Q: What does r2SCAN ΔSCF on r2SCAN+rVV10 geometries give for a C atom (bonded to 3 H and Al; one of 2 alike) of intact adsorbed AlHMe2 on α-cristobalite SiO2(101) with 2.4 OSiMe3 and 2.4 OH per nm² (coverage 0.61 per nm²) (remark: not checked against measurements; one of several forms of this termination)?
A: The core-level C 1s binding-energy shift (relative to C bonded to 3 H and Al in gaseous AlHMe2) is -1.83 eV, the initial-state part of the C 1s shift (relative to C bonded to 3 H and Al in gaseous AlHMe2) is -0.89 eV and the final-state (screening) part of the C 1s shift (relative to C bonded to 3 H and Al in gaseous AlHMe2) is -0.94 eV.

Q: What does r2SCAN ΔSCF on r2SCAN+rVV10 geometries give for a C atom (bonded to 3 H and N; one of 2 alike) of intact adsorbed SiMe3(NMe2) on fluorinated monoclinic HfO2(001), with 7.6 bridging F per nm² (coverage 0.95 per nm²) (remark: not checked against measurements; one of several forms of this termination; the surface is metastable, as it has a lower form)?
A: The C 1s core-level shift relative to C bonded to 3 H and one N in gas-phase SiMe3(NMe2) is -0.25 eV, the initial-state C 1s CLS (ref.: C bonded to 3 H and N in gas-phase DMATMS) is 0.95 eV and the C 1s final-state shift relative to C bonded to 3 H and N in gas-phase DMATMS is -1.20 eV.

Task: estimate the HSE06 ΔSCF on r2SCAN+rVV10 geometries result for a C atom (in C12H33N4Zr; bonded to 3 H and C; C-C 1.51 Å) of reacted Zr(NEtMe)4 (turned into C12H33N4Zr (with H from the slab, on O)) on β-Si3N4 (0001) facet functionalized with OH at 6.0/nm² and NH at 6.0/nm² (coverage 0.67 per nm²) (remark: not checked against measurements; the surface is metastable, as it has a lower form; other products may be lower).
Answer: shift in C 1s core-electron binding energy from that of C bonded to 3 H and C in gas-phase Zr(NEtMe)4 0.57 eV